An O atom (bonded to 1 In and 2 Ga at 1.83 to 2.16 Å) in amorphous-phase InGaZnO<sub>4</sub> (defect-free, melt-quenched sample 5) was studied in LAK on r2SCAN geometries (remark: such values missed their lab check; a learned potential made the glass), where its oxygen-17 quadrupolar coupling C_Q equals 5.43 MHz.